Computed values

crystal	symmetry	case	method	result
Hf2 Mg2 Ti1	I4/mmm	-	r²SCAN+SOC	electronic density of states near the Fermi level (within about 0.2 eV) 0.657 states/eV per atom
Ag1 Cu1 O2	Pmna	-	GGA-PBEsol	electronic density of states near the Fermi level (within about 0.2 eV) 0.506 states/eV per atom
Al1 La2 Te1	P4/mmm	same cell size and shape as La2GaTe	HISS	electronic density of states near the Fermi level (within about 0.2 eV) 0.669 states/eV per atom; average Fermi velocity 3.487 10⁵ m/s
Au2CdGeTe4	I-42m	-	HSE12s	electronic density of states near the Fermi level (within about 0.2 eV) 0.015 states/eV per atom